Calculated properties

two-atom system of uncharged Rh and Xe in free space, ΔE = E_pair − ΣE_atom, lowest electronic state identified
functional: scalar-relativistic Hartree-Fock
remark: not checked against measurements
interaction energy at a separation of 1.4 Å: 52.76 eV
interaction energy at a separation of 1.5 Å: 35.45 eV
interaction energy at a separation of 1.6 Å: 24.11 eV
interaction energy at a separation of 1.8 Å: 11.10 eV
interaction energy at a separation of 2 Å: 5.364 eV
interaction energy at a separation of 2.2 Å: 2.941 eV

beta-Si3N4 [P63/m], Ge on Si's site next to O on N's site, charge 0, spin 1/2, on the N site with 3 Si at a mean 1.73 Å, about Cs symmetry, nucleus: N with 2 Si at 1.72 Å and 1 Ge at 1.84 Å, 1.84 Å from the atom with the most spin
functional: PBEsol on HSE06 geometries
remark: this charge is never the stable one
isotropic hyperfine parameter A_iso of ¹⁴N: 11.2 MHz
dipolar hyperfine coupling T of ¹⁴N (A∥ = A_iso + 2T): 7.52 MHz
¹⁴N nuclear quadrupole coupling constant: -1.81 MHz
spin density integrated over the atom's Voronoi cell: 0.136 electrons